Se incorporated on the O sublattice in trigonal LiNbO$_3$ was studied in HSE06 (remark: this charge state isn't settled), where its distance from the Se atom to its nearest neighbour, Li (charge -1) equals 2.26 Å and its displacement of the Se atom from the lattice site (charge -1) equals 0.49 Å.